Simulation summary

Compound  Symmetry  System  Functional  Remark  Surface energy γ [J/m^2]  expt.
Pd2Si(10-10)  P-62m  16.7 Å thick  DFT-r2SCAN  doubtful: it includes the strain energy of another functional's geometry  1.56  -
MgHgSe2(11-20)  P3m1  8.5 Å thick  PBE+D3  doubtful: it includes the strain energy of another functional's geometry  0.41  -
YGa2(11-20)  P6/mmm  8.5 Å thick  DFT-PBEsol  doubtful: it includes the strain energy of another functional's geometry  1.47  -
hcp Pb  P63/mmc  (0001) surface, 14.6 Å film  PET-MAD-S 1.6 (machine-learned potential)  -  0.33  Pb (Fm-3m): mean surface energy 0.56 J/m² (generally measured just below melting point)
InAlP2(010)  Pmc21  20.8 Å thick  DFT-PBE  doubtful: it includes the strain energy of another functional's geometry  0.60  -
ZrSnTe  P4/nmm  (100) surface, 8.2 Å film  MACE-MPA-0 (machine-learned potential)  -  0.75  -
polar orthorhombic ZrO2(100)  -  10.5 Å thick  DFT-r2SCAN  -  1.45  ZrO2 (monoclinic, P21/c): mean surface energy 1.9 J/m² (surface enthalpy, derived from experimental data)
ZrTiN2(110)  P4/mmm  8.9 Å thick  PET-OMat-S (machine-learned potential)  -  1.04  -
Ga2AlP2Sb(11-20)  P3m1  8.1 Å thick  DFT-PBE  -  0.49  -
Cs2Pt3S2Se2  Fmm2  (110) surface, 11.2 Å film  DFT-r2SCAN  doubtful: it includes the strain energy of another functional's geometry  0.84  -
GaB2N2As  Cm  (010) surface, 7.5 Å film  PBE+D3(BJ)  doubtful: it includes the strain energy of another functional's geometry  0.65  -
CoNi2Si6(11-20)  P-3m1  5.7 Å thick  SevenNet-l3i5 (machine-learned potential)  -  1.37  -
Hg5S2Se2Te  Imm2  (100) surface, 4.3 Å film  DFT-PBE  doubtful: it includes the strain energy of another functional's geometry  0.08  -
Sr3CrN3(0001)  P63/m  5.3 Å thick  DFT-PBEsol  doubtful: it includes the strain energy of another functional's geometry  0.68  -
NbAs(100)  I41md  3.5 Å thick  PET-MAD-S 1.6 (machine-learned potential)  -  1.87  -
Pb5SSe2Te2  R3m  (11-20) surface, 6.6 Å film  PET-MAD-S 1.6 (machine-learned potential)  -  0.48  -
TiCoBi(110)  F-43m  4.2 Å thick  LAK  doubtful: it includes the strain energy of another functional's geometry  1.14  -
NiCuAl(11-20)  P3m1  6.7 Å thick  PET-OMat-S (machine-learned potential)  -  1.51  -
PtNiSi2(010)  Pmc21  22.9 Å thick  DFT (LDA)  -  2.45  -
GeSiO4(100)  Pmn21  7.0 Å thick  DFT-PBEsol  -  2.47  -
CsCdBr3(10-10)  P63/mmc  13.2 Å thick  revTPSS  doubtful: it includes the strain energy of another functional's geometry  0.06  -
ReSTe(001)  F-43m  5.1 Å thick  DFT-PBE  -  0.51  -
InGaSb2  Cm  (010) surface, 8.6 Å film  PET-OMat-S (machine-learned potential)  -  0.25  -
NiCuSb2(10-10)  P-3m1  14.0 Å thick  PET-OMat-S (machine-learned potential)  -  0.76  -
Ta2WMo2(100)  C2/m  6.5 Å thick  DFT-PBEsol  doubtful: it includes the strain energy of another functional's geometry  3.56  -
GaAl3N3P(11-20)  P3m1  4.9 Å thick  MACE-MPA-0 (machine-learned potential)  -  1.26  -
CoWP(001)  Pnma  6.7 Å thick  DFT-PBE  -  2.45  -
orthorhombic PtSi(010)  Pnma  7.3 Å thick  RPBE  doubtful: it includes the strain energy of another functional's geometry  1.26  -
orthorhombic PdGe(010)  -  5.4 Å thick  DFT-r2SCAN  doubtful: it includes the strain energy of another functional's geometry  1.20  -
cubic Mg2Sn(111)  -  15.7 Å thick  DFT-r2SCAN  -  0.51  -
Ti2CoCu(010)  P21/m  9.0 Å thick  EAM (force field)  -  1.78  -
Zn2SSe(010)  Cm  9.7 Å thick  DFT-PBEsol  -  0.46  -